Simulation summary

Mg8Cd23ZnSe32 [P-42m]; HSEsol; energy of formation: -0.90 eV/atom
Rh4Ce4Si3 [C2/c]; DFT-r2SCAN; spin polarisation of the current, negative for the minority spin: -59 %; lowest plasma frequency of any direction: 1.23 eV; highest plasma frequency of any direction: 1.54 eV; resistivity times mean free path: 42.5 10⁻¹⁶ Ω m²; resistivity times mean free path, along the best axis: 35.9 10⁻¹⁶ Ω m²; resistivity times mean free path, along the worst axis: 51.2 10⁻¹⁶ Ω m²
alpha-Ta2C (0001) surface [P-3m1]; DFT-PBEsol; surface energy: 3.12 J/m2
NiAs-type VP (10-11) surface; RPA, on RPBE's structures; adsorption energy of CO in the RPA: -2.29 eV
SnCa2O4 [Pbam]; evGW0; calculated band gap: 5.42 eV; vs measured: band gap 5.05 eV
AlGa3N4 [Pm], Zn substitutional on Ga (Zn(Ga)); r2SCAN, against HSE06's band edges; defect's deepest level, from the nearer band edge: 0.75 eV; defect's acceptor level, above the valence-band top: 0.75 eV
TiZnN2 (01-12) surface [P3m1]; DFT-r2SCAN; surface energy: 1.40 J/m2
ZrSrSe3 (100) surface [Pnma]; DFT-r2SCAN; surface energy: 0.44 J/m2
MgCu2GeTe4 (102) surface [I-42m]; DFT-r2SCAN (remark: on (102), next to Ge and Te); barrier to splitting gaseous H2 in r2SCAN: 0.865 eV; transition-state energy for splitting H2 in r2SCAN: 0.87 eV; energy of H2's fragments side by side in r2SCAN: -0.02 eV
FeAsTe [P21/c], neutral Te vacancy, Te-rich; r2SCAN+rVV10; defect formation energy: 3.04 eV
W2N [P63/mmc], dilute Ge solute; DFT-r2SCAN; heat of solution of Ge: 1.69 eV; heat of solution of Ge at saturation: 1.69 eV; change of volume by one atom of Ge: 0.7 Å³
Ag(C4H6N2S)(NO3) [P21/c]; r2SCAN+rVV10; volume: 10.7 Å³/atom